HgHfO3 in R-3c
functional: GGA-PBEsol
formation energy per atom: -2.20 eV/atom

tetragonal gold aluminum tin sulfide (AuAlSnS4) in I-4, at the lattice parameters of AgAlSnS4
functional: GGA-PBEsol
calculated band gap: 1.00 eV

AuAl3P4 in P3m1
functional: SG4
volume per atom: 20.3 Å^3/atom

tetragonal intermetallic W2RuIr in I4/mmm
functional: optB88-vdW
formation energy per atom: -0.14 eV/atom